r2SCAN gives Ba2CaAu4Ge3 (P-4m2) an abs. cross section per particle volume (small sphere in water, 400–700 nm) of 17 μm²/μm³ and an abs. cross section per particle volume (small sphere in water, 700–1350 nm) of 7.0 μm²/μm³.

r2SCAN+rVV10 predicts that Ti2AsSe2 (R-3m) has an abs. cross section per particle volume (small sphere in water, 400–700 nm) of 12 μm²/μm³ and an abs. cross section per particle volume (small sphere in water, 700–1350 nm) of 7.9 μm²/μm³.

r2SCAN gives HfTiP2 (P-3m1) an abs. cross section per particle volume (small sphere in water, 400–700 nm) of 16 μm²/μm³ and an abs. cross section per particle volume (small sphere in water, 700–1350 nm) of 5.1 μm²/μm³.

r2SCAN gives MgCuSi (P4/nmm) an abs. cross section per particle volume (small sphere in water, 400–700 nm) of 16 μm²/μm³ and an abs. cross section per particle volume (small sphere in water, 700–1350 nm) of 6.5 μm²/μm³.

r2SCAN gives W2Ir9Pd (P4/mmm) an abs. cross section per particle volume (small sphere in water, 400–700 nm) of 7.2 μm²/μm³ and an abs. cross section per particle volume (small sphere in water, 700–1350 nm) of 2.5 μm²/μm³.

r2SCAN predicts that SrNi2RhGa4 (R-3m) has an abs. cross section per particle volume (small sphere in water, 400–700 nm) of 23 μm²/μm³ and an abs. cross section per particle volume (small sphere in water, 700–1350 nm) of 5.5 μm²/μm³.

r2SCAN+U predicts that Cu3CdFe4O12 (Im-3) has an abs. cross section per particle volume (small sphere in water, 400–700 nm) of 14 μm²/μm³ and an abs. cross section per particle volume (small sphere in water, 700–1350 nm) of 7.1 μm²/μm³.

r2SCAN predicts that Ca2Rh2ZnSn3 (Cm) has an abs. cross section per particle volume (small sphere in water, 400–700 nm) of 21 μm²/μm³ and an abs. cross section per particle volume (small sphere in water, 700–1350 nm) of 7.1 μm²/μm³.

r2SCAN predicts that CaCu3In2 (Cmcm) has an abs. cross section per particle volume (small sphere in water, 400–700 nm) of 20 μm²/μm³ and an abs. cross section per particle volume (small sphere in water, 700–1350 nm) of 4.2 μm²/μm³.

r2SCAN gives Ni3AgSi6 (R-3m) an abs. cross section per particle volume (small sphere in water, 400–700 nm) of 13 μm²/μm³ and an abs. cross section per particle volume (small sphere in water, 700–1350 nm) of 6.1 μm²/μm³.

r2SCAN predicts that Sr2Au3Al4Ge (P-4m2) has an abs. cross section per particle volume (small sphere in water, 400–700 nm) of 22 μm²/μm³ and an abs. cross section per particle volume (small sphere in water, 700–1350 nm) of 4.7 μm²/μm³.

r2SCAN gives Fe6GaGe (P4/mmm) an abs. cross section per particle volume (small sphere in water, 400–700 nm) of 16 μm²/μm³ and an abs. cross section per particle volume (small sphere in water, 700–1350 nm) of 3.9 μm²/μm³.